Calculated properties

An osmium-for-tin substitution in rutile SnO2 (P42/mnm) (net spin 0 μB at charge +2 and 1 μB at charge +1, in a metastable form at charge +1) was studied in hybrid DFT (HSE06) (remark: a lower electronic state was found; such barriers missed their lab check, and real ones can be far lower), where its Eb,n (classical, CC diagram, q = +2 before capture) equals 0.26 eV, its Eb (Marcus), electron capture, q = +2 equals 0.27 eV, its Eb,p (classical, CC diagram, q = +1 before capture) equals 0.05 eV and its Marcus barrier for valence-band hole capture by the +1 charge state equals 0.05 eV. Within r2SCAN on r2SCAN+rVV10 geometries, intact adsorbed benzotriazole on bare, unpassivated (-111) surface of the monoclinic polymorph of HfO2 (coverage 0.76 per nm²) (remark: at best metastable, as a reacted form is lower) is found to have an adsorbate-induced VL shift vs. the surface before adsorption of -1.34 eV.